Calculated properties

| crystal | space group | theory | volume [Å³/atom] |
|---|---|---|---|
| ScZr2TiCo2 | Ibam, no. 72 | r2SCAN | 17.7 |
| HfNbPd | P4/nmm, no. 129 | r2SCAN | 18.1 |
| MnIn2GaO6 | P1, no. 1 | r2SCAN+U | 11.2 |
| BaTe3O8 | C2/c, no. 15 | r2SCAN | 15.9 |
| V12RuGe3 | Pmmm, no. 47 | r2SCAN | 13.3 |
| ordered K0.5Na0.5CuSe | P-3m1, no. 164 | r2SCAN | 21.9 |
| Li4NiMoO6 | C2, no. 5 | r2SCAN+U | 8.9 |
| LaYH2I4 | P-6m2, no. 187 | r2SCAN+rVV10 | 28.2 |